Within DD-PBE0 on HSE06 geometries, La on Zr's site in HfZrO4 (space group Pc) (polar orthorhombic phase, Hf and Zr in alternate (001) planes, charge 0, spin 1/2, about C1 symmetry, nucleus: O with 1 Hf at 2.08 Å, 1 O at 2.08 Å, 1 Zr at 2.12 Å and 1 La at 2.32 Å, with the most spin) (remark: a lower, rearranged state exists) is found to have an a_iso(¹⁷O) of -54.8 MHz, an electron–nuclear dipolar coupling constant T for ¹⁷O (A∥ = A_iso + 2T) of -85.2 MHz, an eQV_zz/h at the ¹⁷O nucleus of -8.79 MHz and a spin-up minus spin-down electron count in the atom's Voronoi cell of 0.518 electrons.